Calculated properties

CCSD(T) with measured sublimation enthalpies and rev-vdW-DF2's formation energy of the solid run on the reaction 3 Mo(C6H6)2(g) + 6 SiH2Cl2(g) → Mo3Si(s) + 6 C6H6(g) + SiCl4(g) + 4 SiCl2(g) + 6 H2(g) finished: reaction enthalpy at 298 K = -0.25 eV
harmonic transition-state theory on optB88-vdW//rev-vdW-DF2 run on the reaction SiBr2Cl2* → SiBrCl2* + Br* on Si-terminated tetragonal WSi2(112) (remark: the same calculation in rev-vdW-DF2 missed its lab check on barriers) finished: log10 of the forward rate constant in s⁻¹ (200 °C) = 8.8, log10 of the forward rate constant in s⁻¹ (300 °C) = 9.4, log10 of the forward rate constant in s⁻¹ (400 °C) = 9.9, log10 of the backward rate constant in s⁻¹ (300 °C, per site at unit coverages) = -5.0, log10 of the reaction probability per collision from the gas (300 °C) = -2.7
HSE06 on r2SCAN geometries run on amorphous InGaZnO4 of low density (4.75 g/cm³), H atom (neighbours Ga at 1.55 Å (which has 4 O); nearest O at 2.55 and 2.63 Å) at interstitial H (charge -1; as H on metal; nearest metals Ga at 1.6 Å, In at 2.6 Å, Zn at 2.7 Å, In at 3.4 Å and Ga at 3.6 Å) (remark: such values missed their lab check, which had only other elements; a learned potential made the glass; usually not the lowest form at this charge) finished: quadrupole coupling C_Q of ²H = 0.070 MHz, field-gradient asymmetry η = 0.09
DFT (r2SCAN) run on TaAs [I41md] (remark: not checked against measurements) finished: bulk ballistic conductance per area at 300 K (along [010]) = 0.0408 ×10¹⁵ S/m²
r2SCAN on HSE06 geometries run on α-quartz SiO2 [P3221], B on Si's site next to interstitial Cu, charge -1, spin 1/2, about C2 symmetry, nucleus: O with 2 Si at 1.59 to 1.65 Å, 3.57 Å from the atom with the most spin, mean of 2 alike (remark: this charge is never the stable one; in a test radical the isotropic part was over 25% off the all-electron value) finished: isotropic ¹⁷O hyperfine coupling a = -10.5 MHz, axial ¹⁷O hyperfine coupling b (A∥ = a + 2b) = -1.92 MHz
hybrid DFT (HSE06) run on C interstitial within a freestanding 1T-SnS2 monolayer (remark: depends on the cell's size; the same atoms are lower as another defect; not checked against measurements) finished: formation energy when neutral (from graphite) = 3.87 eV
rev-vdW-DF2//r2SCAN+rVV10 run on a-TiO2 (4.1 OH/nm²), reaction O-H* + Ru(tmm)(CO)3 → O-Ru(CO)3(tmm·H)* (Ru(tmm)(CO)3 = tricarbonyl(trimethylenemethane)ruthenium) at a full inhibitor layer of trimethoxy(propyl)silane (bound by Si(nPr)(OMe)3 + H* → SiC5H13O2* + CH4O; 2.0 per nm²), less one molecule per cell,, 1.46 nm² periodic slab model (remark: not checked against measurements; one patch of a glass that a learned potential made) finished: transition-state energy (relative to the separated reactants) = 0.54 eV, activation barrier (from the adsorbed state) = 1.22 eV, shift of the transition-state energy by the inhibitor (inhibited less uninhibited surface, each at its best site) = 0.19 eV, reaction energy (from the separated reactants to the adsorbed products) = -0.60 eV
scalar-relativistic PBE0 run on single gas-phase pair of neutral He and Sc atoms, lowest state found, E(AB) − E(A) − E(B) (remark: not checked against measurements) finished: interaction energy (2 Å apart) = 0.546 eV, interaction energy (2.2 Å apart) = 0.401 eV, interaction energy (2.4 Å apart) = 0.297 eV, interaction energy (2.6 Å apart) = 0.214 eV, interaction energy (2.8 Å apart) = 0.149 eV, interaction energy (3 Å apart) = 0.099 eV
transition-state theory on rev-vdW-DF2//r2SCAN+rVV10 run on Ru(0001) (clean surface), reaction [C2H5S]* + HfCl4 → Cl* + [C2H5S]HfCl3 at a full inhibitor layer of ethanethiol (bound by EtSH → C2H5S* + ½ H2; 6.3 per nm²), 1.57 nm² slab cell, gas phase at 10 Pa (remark: not checked against measurements; from a constrained structure, not a true saddle; with estimated vibrations) finished: log10 of the net rate per site in s⁻¹, ignoring competing reactions (150 °C) = -20.1, log10 of the net rate per site in s⁻¹, ignoring competing reactions (250 °C) = -16.4, log10 of the net rate per site in s⁻¹, ignoring competing reactions (350 °C) = -13.8
optB88-vdW//rev-vdW-DF2 run on Ti4P3 [I-43d, no. 220] (remark: not checked against measurements) finished: energy of formation (from solid Ti and black phosphorus) = -1.18 eV/atom
DFT (r2SCAN) run on beta-Ga2O3 [C2/m, no. 12], H–O defect pair (H_i–O_i), charge state -1 (remark: such values missed their lab check) finished: initial-state O 1s binding-energy shift from the perfect crystal (one atom 3.3 Å from the defect's centre) = -0.14 eV, initial-state O 1s binding-energy shift from the perfect crystal (mean over 2 atoms 4.4 Å from the defect's centre) = -0.72 eV
DFT (r2SCAN) run on amorphous oxide of Ga and Zn in the atomic ratio 2:1, O atom (bonded to 2 Ga at 1.76 to 1.80 Å), defect-free quenched configuration #1 (remark: such values missed their lab check; a learned potential made the glass) finished: quadrupole coupling C_Q of ¹⁷O = 4.91 MHz, field-gradient asymmetry η = 0.70
r2SCAN+rVV10 run on amorphous Al2O3 with 7.2 OH per nm², O atom (bonded to C and Al, and to Al of the surface) of intact adsorbed AlMe2(OiPr), coverage 0.90 per nm² (remark: one small patch, and a learned potential made the glass; the surface is metastable, as it has a lower form; a bond of the surface opens) finished: bond length O-C = 1.46 Å, bond length O-Al = 1.89 Å, bond length O-Al (to the surface) = 1.88 Å, height above the adsorbate-free surface's top heavy atom = 0.1 Å
DFT (r2SCAN) run on Mn at the Σ9 (114)[1-10] symmetric tilt boundary in face-centred cubic Cu, taking the place of copper atoms, 0.92 solute atoms per square nanometre (remark: a lower structure may exist) finished: shortest Mn-Cu distance = 2.57 Å, expansion normal to the boundary, relative to the clean one = 0.04 Å
PBE0-D3(BJ) run on gas-phase reaction CuCl(C2Me2) → CuCl + butyne, C2Me2: 2-butyne, butyne: 2-butyne finished: Cu-C distance to the leaving ligand in the reactant = 1.987 Å, total Wiberg-Mayer bond order to the leaving ligand = 0.55, Bader charge on the leaving ligand in the reactant = 0.08 e, electronic dissociation energy to unrelaxed fragments = 196 kJ/mol
r2SCAN+rVV10 run on monoclinic (P21/c) HfO2 with Ti on 6.25% of the cation sites, clamped to the polar phase's (111) plane at +2% biaxial strain, in its own lowest orientation, one quasi-random Hf30Ti2O64 cell finished: effective coordination number of Ti = 6.1, mean bond length of Ti = 2.024 Å, effective coordination number of Hf = 6.7, mean bond length of Hf = 2.122 Å, effective coordination number of O = 3.4, mean bond length of O = 2.112 Å